Computed values

| crystal | symmetry | case | method | remark | frequency of the softest non-translational phonon mode in a small supercell under 6% biaxial strain (negative values denote imaginary modes) [THz] | frequency of the softest non-translational phonon mode in a small supercell under 10% biaxial strain (negative values denote imaginary modes) [THz] |
|---|---|---|---|---|---|---|
| RuSi | Pm-3m, No. 221 | in biaxial tension in (110), equal strains in the plane, free along its normal | r²SCAN | run without spin, though a magnetic state lies lower at the highest stress; past the first instability in r2SCAN | -2.75 | -5.43 |